Calculated properties

1. PtO5S (C2/c): DFT (LDA) ΔEf -1.07 eV/atom
2. ThO(CN2) (Cmcm): DFT (r2SCAN) ΔEf -1.69 eV/atom
3. cadmium zinc vanadium oxide (CdZnV4O12) (P-1): DFT (r2SCAN) atomic volume 11.5 A^3/atom
4. Pb2(C2O4)Cl2 (C2/m): hybrid DFT (HSE06) calculated bandgap 4.29 eV
5. orthorhombic zinc dichloride: r2SCAN+rVV10 ρ_calc 3.12 g/cm3, decomposition energy (negative if stable) -736 meV per atom, crystal binding energy relative to isolated atoms 2.86 eV/atom; vs lab value: density = 2.98 g/cm³ (δ, calculated from lattice parameters); ZnCl2 (phase not stated): cohesive energy = 184.8 kcal/mol (298 K)
6. SrBi intermetallic (P63/mmc): r2SCAN, from the optical spectrum free-carrier plasma frequency ωp 4.31 eV
7. CaSiB2O6 (R-3): DFT (r2SCAN) calculated bandgap 6.73 eV
8. cesium platinum carbide (Cs2PtC2) (P-3m1): hybrid DFT (HSE06) calculated bandgap 1.93 eV
9. BiOBr2 (C2/m): r2SCAN+D4 ΔEf -0.94 eV/atom
10. magnesium gallium telluride (MgGa2Te4) (I-4): DFT (r2SCAN) ΔEf -0.60 eV/atom
11. Cu2Te2I (Immm): r2SCAN+rVV10 ΔEf -0.06 eV/atom
12. Nb6Cu4Ga3 intermetallic (P212121): r2SCAN, from the Fermi surface direction-averaged plasma frequency 1.29 eV